First-principles data

Compound, Space group, System, Theory, CBM depth below vacuum [eV]
In2Al2AsSb3, P3m1, "(11-20) face, 8.8 Å thick film", HSE06, 3.62
CdZn2Te3, Imm2, "(010) face, 6.6 Å thick film", HISS, 3.51